Calculated properties

An O atom (bonded to 1 Ga and 2 Zn; 2.64 Å from the defect) at an O vacancy holding one H (charge -1; as H on metal; the missing O was bonded to 1 In and 2 Ga; nearest metals Ga at 1.6 Å, In at 2.1 Å, Ga at 2.5 Å, Zn at 3.4 Å and In at 3.5 Å) in underdense amorphous InGaZnO4 of density 5.53 g/cm³ was studied in r2SCAN (remark: such values missed their lab check; a learned potential made the glass; metals trap two of the electrons, and in HSE06 such forms are almost never as stable as charge +1; includes a lasting rearrangement of the glass), where its ¹⁷O quadrupolar coupling constant C_Q equals 5.46 MHz and its quadrupolar asymmetry parameter η_Q equals 0.47.